Calculated properties

Q: What does r2SCAN meta-GGA give for tetragonal ordered Hg₀.₂Mg₀.₈S (I4̄, tetragonal)?
A: The lattice parameter along the a axis is 9.016 Å, the lattice constant c is 5.709 Å, the density ρ is 3.279 g/cm³ and the mean nearest-neighbour (NN) spacing is 2.456 Å.

Q: What does mBEEF give for grumiplucite (Bi₂HgS₄) (remark: doubtful: it includes the strain energy of another functional's geometry)?
A: The formation energy per atom is -0.30 eV per atom.

Task: estimate the r²SCAN+rVV10 result for monoclinic Ni₅Pt₃Ge₃Si₅ (Cm, monoclinic) (at 3 gigapascals).
Answer: density of states N(E) averaged over approximately EF ± 0.4 eV 0.294 states/eV per atom

Q: What does r2SCAN meta-GGA give for RuMo3 (P21/m)?
A: The average volume per atom is 15.3 A^3/atom.

Task: estimate the DFT (PBEsol) result for MnIr2Ga4 (R-3m) (remark: without LO-TO splitting).
Answer: maximum zone-center phonon frequency (no LO-TO splitting) 248 1/cm

Task: estimate the DFT (PBEsol) result for orthorhombic PdMoNb₆ (Cmmm, orthorhombic) (at 3 gigapascals).
Answer: density of states N(E) averaged over approximately EF ± 0.2 eV 0.782 states/eV per atom

Q: What does DFT (PBEsol) give for rhombohedral Rh₃Te₂ (R32, rhombohedral)?
A: The theoretical energy band gap is 0.00 eV.

Q: What does DFT (PBEsol) give for orthorhombic NiGe₃S₄ (Pmmm, orthorhombic)?
A: The magnetization M is 0.01 μ_B/atom.